Calculated properties

In$_4$As$_3$P (space group P$\bar{4}$3m) by PBE => a-axis length 6.129 Å, mass per unit volume 5.156 g/cm3, mean nearest-neighbor separation 2.631 Å
α-Ce$_3$Al by PBE => a-axis length 6.703 Å, c-axis lattice parameter 5.300 Å, mass per unit volume 7.203 g/cm3, mean nearest-neighbor separation 3.027 Å; vs lab value: a = 7.04 Å (Ni3Sn type, low-temperature form), density = 6.342 g/cm³ (hexagonal, X-ray density)
Pb$_2$SSe (space group P2$_1$/m) by PBE => a-axis length 10.59 Å, lattice parameter b 4.323 Å, c-axis lattice parameter 10.59 Å, mass per unit volume 7.641 g/cm3, mean nearest-neighbor separation 3.027 Å, conventional unit-cell parameter β 109.5 deg
ErTi2Fe3Ge3 (space group Ima2) by PBE => a-axis length 7.246 Å, lattice parameter b 11.26 Å, c-axis lattice parameter 6.588 Å